When Ga₂SbP (space group I-42d, tetragonal) is calculated with hybrid DFT (HSE06), the calculated minimum direct energy gap is 1.70 eV and the calculated energy gap including spin-orbit interaction is 1.51 eV. We ran the study of a defect in DD-RSH-CAM (with r2SCAN's lattice and size correction) on a V_Ga center in zinc-blende GaAs (space group F-43m, cubic) and found that its DD-RSH-CAM donor ionization energy is 0.93 eV, its DD-RSH-CAM acceptor transition level of the defect relative to the valence band maximum is 0.60 eV and its DD-RSH-CAM depth of the defect's deepest level from the nearer band edge is 0.67 eV. When Zn3Mo2O9 (space group P21/m) is calculated with DD-r2SCANH with spin-orbit coupling, the calculated band gap is 5.85 eV. When a Feᵢ center in Al₂GeO₅ (space group Pnnm, orthorhombic) is calculated with DFT (r2SCAN) (remark: with one Ge atom pushed out of its site, with the framework broken), the Fe binding energy (one added atom) is -2.75 eV.